1. SnGeSe2 in No. 8: HSE06 theoretical band gap 0.29 eV
2. HfTiMo2CN3 in No. 156, 2/2 superlattice: PBE (remark: doubtful) density of states within about 0.4 eV of the Fermi level 0.634 states/eV per atom
3. Ga2SbAs in No. 115, 2/2 superlattice: PBEsol volume 25.6 Å³/atom
4. WVSe2Te2 in No. 156: r2SCAN theoretical band gap 0.00 eV
5. InGaSSe, 2D slab, bilayer, parallel stacking, Se over In: HSE06+D3(BJ) (remark: doubtful) electron affinity 4.51 eV
6. Ni2SeS in R3m, 1 + 1 superlattice: WC (remark: doubtful: it includes the strain energy of another functional's geometry) formation energy -0.39 eV/atom
7. Pb2SiGeC4 in No. 156, 2/2 superlattice: PBE mean electron effective mass 0.07 m_e
8. CoNiPtCu3 in No. 156, 1/1 superlattice: EAM (force field) shear modulus (Hill average) 52.13 GPa, Young's modulus (Hill average) 140.0 GPa, elastic constant C11 241.7 GPa, elastic constant C12 117.2 GPa, elastic constant C13 89.25 GPa, elastic constant C33 258.6 GPa
9. SnSb2Te4, 2D slab, bilayer, parallel stacking, Te over Sb: rVV10 electron affinity 4.50 eV
10. ThNCl in No. 129: PBEsol elastic constant C44 32.00 GPa, Poisson's ratio (Hill average) 0.287, longitudinal speed of sound in a polycrystal 4.342 km/s, transverse speed of sound in a polycrystal 2.374 km/s, elastic Debye temperature 296.4 K
11. Rb2Li2SeS in P21/m, 4 + 4 superlattice: PBEsol volume 24.4 Å³/atom
12. Nb2PSbS2 in Cm: MS2 (remark: doubtful: it includes the strain energy of another functional's geometry) formation energy -0.70 eV/atom
13. Cd2AsI, 2D slab, bilayer, one layer rotated by 180°, I directly above As: revPBE+D3(BJ)+SOC (remark: doubtful) ionization energy 3.89 eV
14. WSeTe, 2D slab, bilayer, one layer rotated by 180°, Se directly above Te: rVV10 (remark: doubtful) electron affinity 3.42 eV
15. WSiC2 in I-42d: PBEsol formation energy 0.44 eV/atom
16. Al4SbAsBi2 in No. 115, 1/1 superlattice: revPBE mean electron effective mass 0.04 m_e